According to HSE06 ΔSCF on r2SCAN+rVV10 geometries, a C atom (bonded to 3 H and N; one of 8 alike) of intact adsorbed Zr(NMe2)4 on amorphous HfO2 surface at a coverage of 6.7 OH per nm² (coverage 0.84 per nm²) (remark: not checked against measurements; one small patch, and a learned potential made the glass; at best metastable, as a reacted form is lower; a bond of the surface opens) has a ΔEB(C 1s) referenced to the mean of 8 C atoms bonded to 3 H and N in gas-phase TDMAZ of -0.52 eV.
According to PBEsol ΔSCF on HSE06 geometries, a C atom (bonded to 1 C at 1.65 Å and 3 Si at 1.92 to 1.94 Å; bonded to the added C; 7.0 Å into the 4H-SiC from the other interface) at C on Si's site (charge 0; 6.8 Å into the 4H-SiC from the interface) in a stack of (11-20) 4H-SiC with a nitrided SiO2 dielectric (remark: atoms' shifts narrowly missed their lab check; one small model of the interface) has an EB(C 1s) − ⟨EB⟩(C 1s inside defect-free 4H-SiC) of 0.58 eV, a C 1s core-level shift in the initial-state approximation, relative to the average for atoms inside the 4H-SiC in the absence of the defect of 0.68 eV and a screening contribution to the C 1s binding-energy shift, referenced to the average peak position inside the 4H-SiC without the defect of -0.10 eV.
At the PBEsol ΔSCF on r2SCAN+rVV10 geometries level, a C atom (in C2H6In; bonded to 3 H and In; one of 2 alike) of the adsorbed product of the step N-H* + InMe3 → N-InMe2* + CH4 on Si(100)-(2×1), with one NH2 and one H on each dimer, and every NH2 on the same side of the row (coverage 0.85 per nm²) (remark: not checked against measurements; the product may have lower forms) shows a C 1s core-level shift relative to C bonded to 3 H and In in gas-phase InMe3 of -1.44 eV.
At the HSE06 ΔSCF on r2SCAN+rVV10 geometries level, a C atom (bonded to 3 H and N; one of 8 alike) of intact adsorbed Zr(NMe2)4 on dried a-SiO2 slab with a free OH coverage of 1.4 nm⁻² and strained Si exposed at the surface (coverage 0.69 per nm²) (remark: not checked against measurements; one small patch, and a learned potential made the glass; the surface is metastable, as it has a lower form) shows a ΔEB(C 1s) referenced to the mean of 8 C atoms bonded to 3 H and N in gas-phase TDMAZ of 0.82 eV.
According to RPBE ΔSCF on r2SCAN+rVV10 geometries, a C atom (bonded to 3 H and C; one of 2 alike) of intact adsorbed HNEt2 on clean Ir(111) surface (coverage 0.98 per nm²) (remark: not checked against measurements) has a core-level C 1s binding-energy shift (relative to C bonded to 3 H and C in gaseous HNEt2, after adding the adsorbate-free surface's work function) of -0.64 eV.
At the PBEsol ΔSCF on r2SCAN+rVV10 geometries level, a C atom (bonded to H, 2 C and Ru; one of 7 alike) of intact adsorbed RuCp2 on bare β-Si3N4 (0001) surface (coverage 0.67 per nm²) (remark: not checked against measurements; the surface is metastable, as it has a lower form; partly dissociated, with a bond stretched by over 18%) shows a core-level C 1s binding-energy shift (relative to C bonded to H, 2 C and Ru in gaseous RuCp2) of 0.66 eV.
At the PBEsol ΔSCF on r2SCAN+rVV10 geometries level, a C atom (bonded to H and 2 C; one of 3 alike) of intact adsorbed pyridine on bare alpha-Al2O3 (1-102) (coverage 0.82 per nm²) (remark: not checked against measurements) shows a core-level C 1s binding-energy shift relative to C bonded to H and 2 C in gaseous pyridine, a mean over 3 such atoms of 0.28 eV.
At the r2SCAN ΔSCF on r2SCAN+rVV10 geometries level, a C atom (bonded to 3 H and C; one of 4 alike) of intact adsorbed Zr(NEtMe)4 on pristine (-111) facet of m-ZrO2 (coverage 0.75 per nm²) (remark: not checked against measurements) shows a C 1s XPS binding-energy shift relative to C bonded to 3 H and C in gaseous tetrakis(ethylmethylamido)zirconium (TEMAZ) of -0.36 eV, an initial-state part of the C 1s shift (relative to C bonded to 3 H and C in gaseous Zr(NEtMe)4) of 0.63 eV and a final-state (screening) part of the C 1s shift (relative to C bonded to 3 H and C in gaseous Zr(NEtMe)4) of -0.99 eV.
At the PBEsol ΔSCF on r2SCAN+rVV10 geometries level, a C atom (bonded to 3 H and Si; one of 3 alike) of intact adsorbed SiMe3(NMe2) on bare Ru(0001) (coverage 0.99 per nm²) (remark: not checked against measurements; the hole is probably overscreened in this small cell; a charge-transfer final state, so the main line may lie higher) shows a core-level C 1s binding-energy shift (relative to C bonded to 3 H and Si in gaseous SiMe3(NMe2), after adding the adsorbate-free surface's work function) of 0.42 eV.
At the RPBE ΔSCF on r2SCAN+rVV10 geometries level, a C atom (in C6H8Ru; bonded to H, 2 C and Ru; one of 4 alike) of reacted (benzene)(1,3-cyclohexadiene)ruthenium (split into C6H8Ru (on Mo and O) and C6H6 (with no bond to the surface)) on Mo(110), with half a layer of O in threefold hollows (2×1) (coverage 0.89 per nm²) (remark: not checked against measurements; other products may be lower) shows a core-level C 1s binding-energy shift (relative to C bonded to H, 2 C and Ru in gaseous Ru(C6H6)(chd), a mean over 4 such atoms, after adding the adsorbate-free surface's work function) of -0.21 eV.
According to r2SCAN ΔSCF on r2SCAN+rVV10 geometries, a C atom (in C9H15Pt; bonded to 2 H and C, and to Pt of the surface) of the adsorbed product of the step Pt(MeCp)Me3 → C9H15Pt* + H* (Pt(MeCp)Me3 dissociates at a C-H bond of the ring's methyl) on clean Pt(111) surface (coverage 0.94 per nm²) (remark: not checked against measurements; the program warned about the relaxation's electronic state; the product may have lower forms) has a core-level C 1s binding-energy shift (relative to C bonded to H, 2 C and Pt in gaseous Pt(MeCp)Me3, C-C 1.43 Å, C-Pt 2.33 Å, after adding the adsorbate-free surface's work function) of -0.33 eV, an initial-state part of the C 1s shift (relative to C bonded to H, 2 C and Pt in gaseous Pt(MeCp)Me3, C-C 1.43 Å, C-Pt 2.33 Å, after adding the adsorbate-free surface's work function) of 1.80 eV and a final-state (screening) part of the C 1s shift (relative to C bonded to H, 2 C and Pt in gaseous Pt(MeCp)Me3, C-C 1.43 Å, C-Pt 2.33 Å, after adding the adsorbate-free surface's work function) of -2.13 eV.
According to PBEsol ΔSCF on r2SCAN+rVV10 geometries, a C atom (in C11H10Co2O5; bonded to O and Co, and to 4 W of the surface) of the adsorbed product of the step CCTBA → CO* + C11H10Co2O5* (CCTBA dissociates at its Co-C bond) on clean W(110) surface (coverage 0.88 per nm²) (remark: not checked against measurements; the product may have lower forms) has a core-level C 1s binding-energy shift (relative to C bonded to O and Co in gaseous CCTBA, a mean over 6 such atoms, after adding the adsorbate-free surface's work function) of -3.55 eV.
According to PBEsol ΔSCF on r2SCAN+rVV10 geometries, a C atom (in C4H10N; bonded to 2 H, N and C; one of 2 alike) of the adsorbed product of the step SiH2(NEt2)2 → SiH2(NEt2)* + NEt2* on clean TiN(100) (coverage 0.86 per nm²) (remark: not checked against measurements; the program warned about the relaxation's electronic state; the product may have lower forms; the hole is probably overscreened in this small cell) has a core-level C 1s binding-energy shift (relative to C bonded to 2 H, N and C in gaseous SiH2(NEt2)2, after adding the adsorbate-free surface's work function) of -2.10 eV.